crystal	case	functional	remark	result
gas-phase reaction TiEt(OMe)3 → TiH(OMe)3 + C2H4	-	CCSD(T)//PBE0-D3(BJ)	not checked against measurements	ΔH_rxn at 298 K 123.1 kJ/mol
gas-phase reaction Al(CH3)3 + Si(OH)(CH3)(OSiH3)2 → Al(OSi(CH3)(OSiH3)2)(CH3)2 + CH4	second reactant: a molecular model of a silanol beside a methyl; surface modeled: a low-k organosilicate	ωB97M-V//ωB97X-D3(BJ)	not checked against measurements; the new group bends back onto the metal, which a surface may not allow	ΔrH(298 K) -180.2 kJ/mol; ΔrG(100 °C, 1 bar) -155.9 kJ/mol; ΔrG(200 °C, 1 bar) -149.7 kJ/mol; ΔrG(300 °C, 1 bar) -143.4 kJ/mol; ΔrG(400 °C, 1 bar) -137.0 kJ/mol
gas-phase reaction W(CH3)6 → W(CH3)5 + CH3	-	r²SCAN-D4//PBE0-D3(BJ)	-	ΔrH(298 K) 140.3 kJ/mol
gas-phase reaction Co(acac)3 + H2 → CoH(acac)2 + Hacac	acac: acetylacetonato	ωB97M-V//PBE0-D3(BJ)	not checked against measurements	ΔH_rxn at 298 K 97.2 kJ/mol; ΔrG (298 K, 1 bar) 68 kJ/mol; ΔrG (500 K, 1 bar) 46 kJ/mol; ΔrG (700 K, 1 bar) 25 kJ/mol
gas-phase ligand exchange CoCp2 + AlCl3 → CoCpCl + AlCpCl2	-	r²SCAN-D4//ωB97X-D3(BJ)	not checked against measurements	ΔrH(298 K) 93.8 kJ/mol
gas-phase reaction Ru(EtCp)(dmpd) + NH3 → Ru(dmpd)(NH2) + EtCpH	dmpd: 2,4-dimethylpentadienyl	PBE0-D3(BJ)	not checked against measurements	ΔH_rxn at 298 K 237.0 kJ/mol; molar reaction entropy Δ_rS_m at 298 K and 1 bar 54 J/(mol K)
reaction of BCl3 with HN(CH3)2 to form BCl2N(CH3)2 and HCl in the gas phase	-	ωB97M-V//ωB97X-D3(BJ)	-	ΔrH(298 K) -68.0 kJ/mol; ΔrG(100 °C, 1 bar) -60.3 kJ/mol; ΔrG(200 °C, 1 bar) -58.3 kJ/mol; ΔrG(300 °C, 1 bar) -56.3 kJ/mol; ΔrG(400 °C, 1 bar) -54.5 kJ/mol
gas-phase ligand exchange Cu(dmap)2 + AlH3 → CuH(dmap) + AlH2(dmap)	dmap: 1-dimethylamino-2-propoxide	PW6B95-D3(BJ)//ωB97X-D3(BJ)	not checked against measurements	ΔrH(298 K) -93.1 kJ/mol